Calculated properties

Crystal, Symmetry, Case, Theory, Stored elastic energy at 1% elongation [meV atom⁻¹], Stored elastic energy at 2.5% elongation [meV atom⁻¹], Stored elastic energy at 5% elongation [meV atom⁻¹], Stored elastic energy at 7.5% elongation [meV atom⁻¹], Stored elastic energy at 10% elongation [meV atom⁻¹], Stored elastic energy at 12.5% elongation [meV atom⁻¹]
W, Im-3m, "ordered alloy with Zn on 1 of 16 W sites, neutral W15Zn cell of symmetry Pm-3m, in tension along [100], other stresses relaxed", DFT-r2SCAN, 1.9, 11.2, 41.7, 86.6, 140.2, 197.5